First-principles data

DFT-r2SCAN run on w-AlN, Ge substitutional on Al next to a Hf substitutional on Al (Ge_{Al}–Hf_{Al}), most stable geometry for each charge state (remark: not checked against measurements) finished: lowest eigenvalue of the elastic dipole tensor in charge state -2, with the Fermi level at the VBM (positive for lattice expansion) = 12.5 eV, second-largest principal value of the elastic dipole tensor Pij at q = -2 with the Fermi level at the valence band edge (positive sign for expansion) = 28.3 eV, maximum eigenvalue of the elastic dipole tensor Pij for q = -2 and EF = E_VBM (positive = expansive) = 30.9 eV
DD-r²SCAN run on monoclinic HfO2, Sc substitutional on Hf next to interstitial Cu (Sc_{Hf}–Cu_{i}), most stable geometry for each charge state (remark: the supercell may bias an open shell's anisotropy; not checked against measurements) finished: lowest eigenvalue of the elastic dipole tensor in charge state +1, with the Fermi level at the VBM (positive for lattice expansion) = -0.1 eV, second-largest principal value of the elastic dipole tensor Pij at q = +1 with the Fermi level at the valence band edge (positive sign for expansion) = 6.9 eV, maximum eigenvalue of the elastic dipole tensor Pij for q = +1 and EF = E_VBM (positive = expansive) = 12.2 eV
DFT-r2SCAN run on diamond cubic Si in Fd-3m, No. 227, substitutional Au atom next to interstitial O (Au_{Si}–O_{i}), most stable geometry for each charge state finished: lowest eigenvalue of the elastic dipole tensor in charge state -1, with the Fermi level at the VBM (positive for lattice expansion) = -3.0 eV, second-largest principal value of the elastic dipole tensor Pij at q = -1 with the Fermi level at the valence band edge (positive sign for expansion) = 9.6 eV, maximum eigenvalue of the elastic dipole tensor Pij for q = -1 and EF = E_VBM (positive = expansive) = 17.2 eV
DFT-r2SCAN run on α-GaN, Be substitutional on Ga next to a Ca substitutional on Ga (Be_{Ga}–Ca_{Ga}), most stable geometry for each charge state (remark: the pair may not be bound; not checked against measurements) finished: lowest eigenvalue of the elastic dipole tensor in charge state -2, with the Fermi level at the VBM (positive for lattice expansion) = 4.4 eV, second-largest principal value of the elastic dipole tensor Pij at q = -2 with the Fermi level at the valence band edge (positive sign for expansion) = 6.0 eV, maximum eigenvalue of the elastic dipole tensor Pij for q = -2 and EF = E_VBM (positive = expansive) = 6.1 eV
DFT-HSE06 run on alpha-quartz SiO2, Hf substitutional on Si next to a Zr substitutional on Si (Hf_{Si}–Zr_{Si}), most stable geometry for each charge state (remark: the pair may not be bound; not checked against measurements) finished: algebraically smallest eigenvalue of Pij, the elastic dipole tensor, in the 0 charge state (positive if the crystal expands) = 5.1 eV, intermediate eigenvalue of the elastic dipole tensor in charge state 0 (positive for lattice expansion) = 5.4 eV, elastic dipole tensor, max. principal value (q = 0, > 0 for expansion) = 14.9 eV
DD-r²SCAN run on theta-Al2O3, N substitutional on O next to a Si substitutional on Al (N_{O}–Si_{Al}), most stable geometry for each charge state (remark: not checked against measurements) finished: algebraically smallest eigenvalue of Pij, the elastic dipole tensor, in the 0 charge state (positive if the crystal expands) = -3.3 eV, intermediate eigenvalue of the elastic dipole tensor in charge state 0 (positive for lattice expansion) = -1.5 eV, elastic dipole tensor, max. principal value (q = 0, > 0 for expansion) = 1.7 eV
DD-r²SCAN run on sphalerite ZnSe, Al substitutional on Zn next to a vacant Zn site (Al_{Zn}–Va_{Zn}), most stable geometry for each charge state (remark: not checked against measurements) finished: lowest eigenvalue of the elastic dipole tensor in charge state -1, with the Fermi level at the VBM (positive for lattice expansion) = -5.2 eV, second-largest principal value of the elastic dipole tensor Pij at q = -1 with the Fermi level at the valence band edge (positive sign for expansion) = -5.1 eV, maximum eigenvalue of the elastic dipole tensor Pij for q = -1 and EF = E_VBM (positive = expansive) = -4.5 eV
DFT-HSE06 run on HfSiO4 in I41/amd, interstitial Ru, in the lowest form on its migration path (remark: the supercell may bias an open shell's anisotropy; not checked against measurements) finished: lowest eigenvalue of the elastic dipole tensor in charge state +2, with the Fermi level at the VBM (positive for lattice expansion) = 8.4 eV, second-largest principal value of the elastic dipole tensor Pij at q = +2 with the Fermi level at the valence band edge (positive sign for expansion) = 10.7 eV, maximum eigenvalue of the elastic dipole tensor Pij for q = +2 and EF = E_VBM (positive = expansive) = 20.9 eV
DFT-HSE06 run on C in Fd-3m, No. 227, substitutional Sn atom next to interstitial H (Sn_{C}–H_{i}), most stable geometry for each charge state (remark: the pair may not be bound) finished: lowest eigenvalue of the elastic dipole tensor in charge state -1, with the Fermi level at the VBM (positive for lattice expansion) = 42.9 eV, second-largest principal value of the elastic dipole tensor Pij at q = -1 with the Fermi level at the valence band edge (positive sign for expansion) = 56.3 eV, maximum eigenvalue of the elastic dipole tensor Pij for q = -1 and EF = E_VBM (positive = expansive) = 90.4 eV
DFT-r2SCAN run on α-quartz GeO2 in P3121, No. 152, Al substitutional on Ge next to a vacant O site (Al_{Ge}–Va_{O}), most stable geometry for each charge state (remark: the supercell may bias an open shell's anisotropy; not checked against measurements) finished: algebraically smallest eigenvalue of Pij, the elastic dipole tensor, in the 0 charge state (positive if the crystal expands) = -2.9 eV, intermediate eigenvalue of the elastic dipole tensor in charge state 0 (positive for lattice expansion) = -0.4 eV, elastic dipole tensor, max. principal value (q = 0, > 0 for expansion) = 4.4 eV
DFT-PBEsol run on B2 RuAl in Pm-3m, No. 221, S substitutional on Ru (S_{Ru}) (remark: not checked against measurements) finished: lowest principal value of the force dipole tensor (positive when it dilates the crystal) = 4.8 eV, intermediate eigenvalue of the elastic dipole tensor (positive for lattice expansion) = 4.8 eV, P1 (elastic dipole principal values ordered P1 ≥ P2 ≥ P3, positive for dilatation of the crystal) = 9.6 eV
DD-r²SCAN run on 4H-SiC in P63mc, B on Si's site next to vanadium (V, which isn't a vacancy) on Si's site, in its lowest form at each charge (remark: the pair may not be bound; not checked against measurements) finished: lowest eigenvalue of the elastic dipole tensor in charge state -2, with the Fermi level at the VBM (positive for lattice expansion) = -1.0 eV, second-largest principal value of the elastic dipole tensor Pij at q = -2 with the Fermi level at the valence band edge (positive sign for expansion) = -0.8 eV, maximum eigenvalue of the elastic dipole tensor Pij for q = -2 and EF = E_VBM (positive = expansive) = 3.2 eV